DFT results

DFT (r2SCAN) run on RuO2 (P4_2/mnm, #136), under biaxial strain of -2.25% in the (001) plane (remark: without LO-TO splitting) finished: ω_max(Γ) = 770 cm-1; vs experimental value: unstrained RuO2 (rutile, P42/mnm): highest zone-centre phonon = 715 cm⁻¹ (B2g, highest of Raman-active modes only, Raman scattering)
optB88-vdW run on YTiN2 (R-3m) finished: V/N = 11.9 Å^3/atom
MS2 run on Hf2ZrCN2 (I4mm, #107) (remark: doubtful: it includes the strain energy of another functional's geometry) finished: formation energy from the elements = -1.62 eV per atom
hybrid DFT (HSE06) run on Sc4As3Te (Cmmm, #65) finished: formation energy from the elements = -1.55 eV per atom
DFT (PBEsol) run on Zn3S2Se (P3m1) finished: lowest q = 0 optical phonon frequency ν_opt (minus sign if imaginary) = 57.09 cm-1, mean κ_lat (T = 300 K) = 17.70 W/(m·K), lattice contribution to the thermal conductivity normal to the c axis at 300 K = 18.67 W/(m·K), κ_L along the c axis at 300 K = 15.77 W/(m·K), lattice thermal conductivity (κ_xx + κ_yy + κ_zz)/3 at 300 K with one isotope per element = 18.62 W/(m·K)
DFT (r2SCAN) run on HfNbCr4 (F-43m), +3% biaxial strain in the (110) plane, other dimensions held (remark: without LO-TO splitting) finished: ω_max(Γ) = 341 cm-1
HSE06+D3 run on Si3GeCl8 (Pm) finished: ρ_calc = 2.042 g/cm³, avg. NN distance r_NN = 2.065 Å, lattice constant a = 6.795 Å, b-axis lattice constant = 4.026 Å, unit-cell parameter c = 13.09 Å, conventional unit cell angle β = 90.58 degrees
hybrid DFT (HSE06) run on AlBAsSb (Pmm2, #25), under biaxial strain of -1% in the (001) plane finished: near-Fermi-level density of states (DOS, window half-width ≈ 0.2 eV) = 0.010 states/eV per atom
DFT (r2SCAN) run on RbAgC2 (P4/mmm) finished: lowest q = 0 optical phonon frequency ν_opt (minus sign if imaginary) = 42.64 cm-1, mean electronic dielectric constant ε_∞ = 3.161, direction-averaged n(0) = 1.778, birefringence (n_e − n_o) = 0.449
hybrid DFT (HSE06) run on BaCa2P2 (P-3m1) finished: theoretical E_g^dir = 2.283 eV
DFT (PBEsol) run on Rh4Cu (I4/m, #87) finished: V/N = 13.1 Å^3/atom
M06-SX run on Zr4NiCu (P4/mmm, #123) finished: theoretical bandgap = 0.00 eV
hybrid DFT (HSE06) run on Sr2MnSnO6 (I4/m, #87), biaxially strained by +2.4% in the (001) plane, cell otherwise fixed finished: largest atomic spin magnetic moment = 2.783 Bohr magnetons, total energy per atom referenced to zero strain = 16.36 meV per atom, average in-plane stress (σ_xx + σ_yy)/2 (tensile > 0) = 8.597 GPa
PET-OMAD-S (machine-learned potential) run on SrYAg2 (P4/mmm, #123) finished: formation energy from the elements = -0.28 eV per atom
hybrid DFT (HSE06) run on NaAgAl2S4 (I-4, #82), under biaxial strain of -1% in the (001) plane finished: lowest q = 0 optical phonon frequency ν_opt (minus sign if imaginary) = 60.84 cm-1
CAM-B3LYP run on Ag2ZnSnS4 (I-42m, #121), under biaxial strain of +0.5% in the (001) plane finished: lowest q = 0 optical phonon frequency ν_opt (minus sign if imaginary) = 55.05 cm-1